Simulation summary

Formula  Case  Functional  Remark  Result
free-standing ZrO$_{2}$ slab (parent phase: monoclinic P21/c, orientation: ($\bar{1}$01), cation layers: 8)  after adsorption of 1 HF per 35 Å² on each of the two surfaces  r2SCAN+rVV10  not checked against measurements  mean bond length of F bound to 1 cation (at the surface) 1.93 Å; mean Bader charge of F bound to 1 cation (at the surface) -0.71 e; mean bond length of O bound to 3 cations (at the surface) 2.11 Å; mean Bader charge of O bound to 3 cations (at the surface) -1.31 e; mean bond length of OH bound to 2 cations (at the surface) 2.20 Å; mean Bader charge of OH bound to 2 cations (at the surface) -0.68 e
free-standing HfO$_{2}$ slab (parent phase: monoclinic P21/c, orientation: ($\bar{1}$01), cation layers: 8)  after adsorption of 1 HF per 35 Å² on each of the two surfaces  r2SCAN+rVV10  not checked against measurements  mean bond length of F bound to 1 cation (at the surface) 1.92 Å; mean Bader charge of F bound to 1 cation (at the surface) -0.71 e; mean bond length of O bound to 3 cations (at the surface) 2.09 Å; mean Bader charge of O bound to 3 cations (at the surface) -1.30 e; mean bond length of OH bound to 2 cations (at the surface) 2.18 Å; mean Bader charge of OH bound to 2 cations (at the surface) -0.67 e
a free-standing (100) film of 8 cation layers cut from polar orthorhombic (Pca21) Hf0.5Zr0.5O2  polar axis c, Hf and Zr in alternate planes, with 2 × (O replaced by 2 F) on each face per 26 Å² cell  r2SCAN+rVV10  not checked against measurements  mean bond length of F bound to 1 cation (at the polarization's negative face) 1.89 Å; mean Bader charge of F bound to 1 cation (at the polarization's negative face) -0.65 e; mean bond length of F bound to 2 cations (at the polarization's negative face) 2.10 Å; mean Bader charge of F bound to 2 cations (at the polarization's negative face) -0.74 e; mean bond length of O bound to 3 cations (at the polarization's negative face) 2.12 Å; mean Bader charge of O bound to 3 cations (at the polarization's negative face) -1.33 e
a free-standing (100) film of 6 cation layers cut from rutile (P42/mnm) TiO2  2×2 cell, with 3 HF taken up on each face per 54 Å² cell  r2SCAN+rVV10  not checked against measurements  mean bond length of F bound to 1 cation (at the surface) 1.82 Å; mean Bader charge of F bound to 1 cation (at the surface) -0.66 e; mean bond length of F bound to 2 cations (at the surface) 2.00 Å; mean Bader charge of F bound to 2 cations (at the surface) -0.73 e; mean bond length of O bound to 2 cations (at the surface) 1.83 Å; mean Bader charge of O bound to 2 cations (at the surface) -1.03 e
a free-standing (100) film of 6 cation layers cut from body-centred tetragonal (P42/mnm) GaN  indexed on a 5.5 × 5.5 × 3.2 Å cell, 2×1 cell, with 2 HF taken up on each face per 35 Å² cell  r2SCAN+rVV10  not checked against measurements  mean bond length of F bound to 1 cation (at the surface) 1.78 Å; mean Bader charge of F bound to 1 cation (at the surface) -0.74 e; mean bond length of N bound to 4 cations (at the surface) 1.94 Å; mean Bader charge of N bound to 4 cations (at the surface) -1.62 e; mean bond length of NH bound to 3 cations (at the surface) 1.96 Å; mean Bader charge of NH bound to 3 cations (at the surface) -1.04 e